C-type Sc2O3, hydrogen on the oxygen site (H_O) | r2SCAN with HSE06 band edges (remark: this method missed its lab check) | highest stable charge 1 e | lowest stable charge -1 e
initially unpassivated copper (110) surface with chlorine adsorbed to an areal density of 1.4 atoms/nm², 0.72 nm² surface cell | r2SCAN+rVV10 | mean Bader charge before the modification (surface Cu bonded to 1 Cl of the added atoms) 0.00 e | mean Bader charge after the modification (surface Cu bonded to 1 Cl of the added atoms) 0.21 e | mean length of the intact back bonds to Cu before the modification (surface Cu bonded to 1 Cl of the added atoms) 2.474 Å | mean length of the intact back bonds to Cu after the modification (surface Cu bonded to 1 Cl of the added atoms) 2.517 Å
a-In–Ga–Zn–O with cation ratio In:Ga:Zn = 2:1:2, O atom (bonded to 1 In, 1 Ga and 1 Zn at 1.89 to 2.10 Å), pristine, quenched model 2 | LAK on r2SCAN geometries (remark: such values missed their lab check; a learned potential made the glass) | quadrupole coupling C_Q of ¹⁷O 5.25 MHz
reaction Ti(CH3CH(CH3)O)N* → Ti(CH3CH(CH3)O)* + N* on N/Ti-terminated TiN(100) | RPBE//rev-vdW-DF2 (remark: this method puts whole depositions too far uphill) | reaction energy (each species adsorbed separately) 3.03 eV
dissociation of adsorbed CH3C(CH2)CH3 into adsorbed CH3C(CH2)CH2 and H on W(110) | rev-vdW-DF2 | C-H distance in the transition state (breaking bond) 1.47 Å | magnitude of the transition state's imaginary frequency (rigid slab) 892 cm-1 | net Bader charge on the adsorbate in the transition state -0.80 e | zero-point correction to the forward barrier -0.10 eV
a-Ga-Zn-O (cation ratio Ga:Zn = 1:1), Zn atom (neighbours O at 1.94, 2.01 and 2.35 Å; nearest metal Zn at 2.74 Å; 2.86 Å from the defect) with the most spin in its sphere at an O vacancy holding one H (charge 0; as H on metal; the missing O was bonded to 1 Ga and 3 Zn; nearest metals Ga at 1.9 Å, Zn at 2.4 Å, Zn at 2.6 Å, Ga at 2.8 Å and Zn at 2.9 Å) | HSE06 on r2SCAN geometries (remark: a learned potential made the glass; this form is never the stable one in HSE06) | net s spin on the atom (in its PAW sphere) 0.079 electrons | net p spin on the atom (in its PAW sphere) 0.054 electrons | net d spin on the atom (in its PAW sphere) 0.004 electrons
monoclinic HfO2 (P21/c), interstitial Co, net spin 2 μB at charge +1 and 1 μB at charge 0, in a metastable form at charge +1 | HISS (remark: the host also self-traps holes; such values missed their lab check) | vertical emission energy if radiative (hole capture at charge 0) 3.94 eV
isolated Co atom adsorbed at the B-type ledge of Pt(111) (triangular microfacet geometry) | transition-state theory on r2SCAN+rVV10 with PBEsol's prefactor (remark: this method missed its lab check on barriers; the slab's magnetism may be an artefact) | rate per path of descending the step by a hop (25 °C) 10000 s⁻¹ | rate per path of descending the step by a hop (100 °C) 520000 s⁻¹ | rate per path of descending the step by a hop (250 °C) 4.4e+07 s⁻¹ | rate per path of descending the step by a hop (400 °C) 5.3e+08 s⁻¹
gas-phase dissociation Ni(CO)3(py) → Ni(CO)3 + pyridine, py: pyridine | r2SCAN-D4//ωB97X-D3(BJ) (remark: not checked against measurements) | bond dissociation energy at 0 K 0.96 eV
SiClCH3 adsorbed on the Co/Si-terminated CoSi(100) surface | rev-vdW-DF2 | shortest bond from adsorbate Si to surface Co 2.29 Å | shortest bond from adsorbate Si to surface Si 2.61 Å | shortest bond from adsorbate Cl to surface Co 2.41 Å | C-H bond length within the adsorbate 1.10 Å | C-Si bond length within the adsorbate 1.89 Å | Si-Cl bond length within the adsorbate 2.27 Å
α-AlF3(01-12) at its fivefold site, reaction Al(NH3)* + NH3(g) → Al(NH3)2* at a top Al atom (originally bonded to 5 F), 1.92 nm² cell | r2SCAN+rVV10 (remark: not checked against measurements; a state may be metastable) | reaction energy of the ligand's uptake 0.32 eV
amorphous In-Ga-Zn oxide (In:Ga:Zn = 3:1:1), In atom (bonded to 6 O at 2.10 to 2.51 Å), defect-free, quenched sample 2 | r2SCAN (remark: such values missed their lab check, which had only other elements; a learned potential made the glass) | quadrupole coupling C_Q of ¹¹⁵In -233 MHz | field-gradient asymmetry η 0.57
Mg-doped polar orthorhombic ZrO2 (Pca2₁) with Mg on 3.12% of cation sites and charge-compensating vacancies on 1.56% of O sites, coherently strained (001) film, +1% biaxial, disorder represented by one Zr31MgO63 quasirandom cell, single ferroelectric domain, 1-axis long, 3-axis parallel to the fluorite-referenced polarization | r2SCAN+rVV10 (remark: not checked against measurements) | elastic constant C44 79 GPa | elastic constant C55 72 GPa | elastic constant C66 105 GPa
gaseous Co(CO)3, name: tricarbonylcobalt | ωB97M-V//ωB97X-D3(BJ) | change in the cation's energy on relaxing from the neutral's geometry -0.80 eV | change in the anion's energy on relaxing from the neutral's geometry -0.33 eV
free pair of neutral manganese and rhodium atoms, for the lowest-energy unrestricted determinant found | scalar-relativistic r2SCAN | expectation value of S² (0.25 Å apart) 2.00 | expectation value of S² (0.3 Å apart) 0.00 | expectation value of S² (0.35 Å apart) 0.00 | expectation value of S² (0.4 Å apart) 2.01 | expectation value of S² (0.45 Å apart) 2.01 | expectation value of S² (0.5 Å apart) 2.01
dissociation step *Al(CH3)F → *AlF + *CH3 on the (110) facet of RhAl terminated by both Al and Rh | RPBE//rev-vdW-DF2 | activation barrier from the adsorbed reactant 0.82 eV
SiF-covered Ir(111), surface cell area 1.03 nm² | rev-vdW-DF2 (remark: the surface itself rearranges; at best metastable in rev-vdW-DF2; a forced packing, past saturation) | mean formation energy per adsorbate (15.5 per nm², against HF(g), SiH4(g) and H2(g)) -1.72 eV
Ti vacancy on Al-terminated L10 TiAl(111), unreconstructed surface, lowest-energy termination | PBEsol (remark: the same calculation in r2SCAN missed its lab check on pure metals' adatoms; its lowest form is 2 × Al vacancy plus Al on Ti's site plus Al adatom; uses lower magnetic states in which it wasn't relaxed; this ideal face wouldn't be stable in equilibrium) | migration barrier (along [1-10]) 2.26 eV | saddle-point energy relative to the unreconstructed defect (along [1-10]) 1.32 eV | migration barrier (across [1-10]) 2.26 eV | saddle-point energy relative to the unreconstructed defect (across [1-10]) 1.32 eV
Ge-doped antipolar orthorhombic Pbca ZrO2 with 6.25% of the cation sites occupied by Ge, lattice-matched to the polar phase's (001) plane under -3% biaxial strain, own minimum-energy orientation, cation disorder from a single Zr30Ge2O64 SQS | PBEsol (remark: not checked against measurements) | energy relative to the polar Pca21 film -46.1 meV per formula unit
Mo substituting for Si at the coincidence interface of tetragonal MoSi2(110) with Si-terminated 3C-SiC(111), one antisite atom per 0.71 nm², matched at 4:9 surface cells, rotated by 0.1°, SiC strained by -2% and -2.3% | PBEsol (remark: not checked against measurements; an idealized interface, with no sites tried inside the SiC) | segregation energy from a substitutional site in bulk MoSi2 (negative if bound) (most stable site) -3.51 eV
gas-phase dissociation SiH3CH2SiH2Me⁺ → SiH2Me + CH2SiH3⁺ (rearranged), parent molecule: 1,3-disilabutane | ωB97M-V//ωB97X-D3(BJ) (remark: not checked against measurements) | dissociation energy at 0 K 1.09 eV
second transition state in the aqueous oxidation of the Si-H bond of Si(GeH3)2(SiH3)-H (a cluster model of SiGe) by HO2⁻, 3 further explicit waters, etchant at 1 mol/L, multistep oxidation; at this point: H-O forms, Si-H breaks and O-O breaks | ωB97M-V/SMD//B3LYP-D4 (remark: probably too high, as this functional overestimates saddles with a long O-O bond) | Si-H Wiberg bond order (bond to the leaving group) 0.59 | intrinsic atomic orbital charge on the central Si 0.49 e | intrinsic atomic orbital charge on the leaving H -0.09 e
a-In–Ga–Zn–O with cation ratio In:Ga:Zn = 1:2:1, Ga atom (bonded to 4 O; to 5 O without the defect; 2.50 Å from the defect) at an O vacancy holding one H (charge +1; as H on metal; the missing O was bonded to 1 In, 2 Ga and 1 Zn; nearest metals Ga at 1.8 Å, In at 2.0 Å, Ga at 2.5 Å, Zn at 2.6 Å and Ga at 3.7 Å) | r2SCAN (remark: such values missed their lab check; a learned potential made the glass) | quadrupole coupling C_Q of ⁷¹Ga -24.1 MHz | field-gradient asymmetry η 0.20
F-terminated Si(100)-(2×1) (one F per dimer atom), etch step (*O)2(*SiF)SiF + HF(g) → (*O)(*SiF)SiF2 + *OH (HF breaking the Si-O back bond; O inserted in two of its back bonds), 1.18 nm² surface cell | rev-vdW-DF2//r2SCAN+rVV10 (remark: not checked against measurements) | adsorption energy before reaction (negative if bound) -0.30 eV | reaction energy (from the separated reactants to the product) -0.59 eV